First-principles data

gaseous Hf(allyl)(NMe2)3⁺, doublet, cation of: (allyl)tris(dimethylamido)hafnium; ωB97X-D3(BJ); lowest spin population (Hirshfeld) on an individual dimethylamide ligand: 0.04; highest Hirshfeld spin population of any NMe2 group: 0.86